intermetallic Ta8Ni3Pt [No. 89] / vdW-DF-cx / theoretical band gap: 0.00 eV
Sn6Te2Se3 [No. 5] / PBEsol / theoretical band gap: 0.00 eV
BaFeP (barium iron phosphide) [No. 129], (100) surface, slab thickness = 9.5 Å / r²SCAN / theoretical band gap: 0.00 eV
intermetallic RhCo2Ni [No. 156], (11-20) surface, slab thickness = 7.7 Å / HSE06 / theoretical band gap: 0.00 eV
intermetallic Mn2Co8Al5In [No. 10] / r²SCAN / theoretical band gap: 0.00 eV
indium vanadate-V / mBJ / theoretical band gap: 2.67 eV
K2AgVS4 (potassium silver vanadium sulfide) [No. 70], (010) surface, slab thickness = 9.6 Å / HSE06 / theoretical band gap: 1.56 eV
Tl3Al2GaSe4Te2 [No. 8] / PBEsol0 / theoretical band gap: 0.98 eV
intermetallic PdAu [No. 51], (100) surface, slab thickness = 9.3 Å / PBEsol / theoretical band gap: 0.00 eV
CoSe [R-3m], sheet, 2 layers / PBEsol+DMFT / theoretical band gap: 0.00 eV
intermetallic V2Sn [No. 139], (110) surface, slab thickness = 6.9 Å / HSE06 / theoretical band gap: 0.00 eV
Ag3SeF2 [Immm], (010) surface, 10.3 Å film / HSE03+SOC / theoretical band gap: 0.00 eV
YSc2Al6 [P6/mmm], (10-10) surface, 13.4 Å film / r2SCAN+SOC / theoretical band gap: 0.00 eV
intermetallic Ti8Nb [No. 139], (001) surface, slab thickness = 8.0 Å / vdW-DF2 / theoretical band gap: 0.00 eV
SrCaB4C4 [No. 97] / r²SCAN / theoretical band gap: 0.64 eV
intermetallic MnRu2RhGa2 [No. 12] / PBEsol+DMFT (remark: not the ground state) / theoretical band gap: 0.00 eV
InGa3As3Bi [No. 8] / HSE06 / theoretical band gap: 0.00 eV
Be4SbAsN6 [Cm] / PBEsol+D3(BJ) / theoretical band gap: 2.57 eV
MgCu2TiS4 (magnesium copper titanium sulfide) [No. 82] / RS-DDH / theoretical band gap: 1.80 eV
CeNi2As2 (cerium nickel arsenide) [No. 129], (100) surface, slab thickness = 8.3 Å / optPBE-vdW / theoretical band gap: 0.00 eV
Li2TiN2 [P-3m1], (11-20) surface, 9.1 Å film / HSE06 / theoretical band gap: 2.55 eV
Ni5In [Cmmm], (100) surface, 7.3 Å film / GAM / theoretical band gap: 0.00 eV
SrYAuS3 [P21/m] / M08-SO / theoretical band gap: 3.35 eV
Nb6CN2, (10-10) thin film, thickness: approx. 9 Å, indexing: ordered cell, substitution: W for outermost Nb / LDA / theoretical band gap: 0.00 eV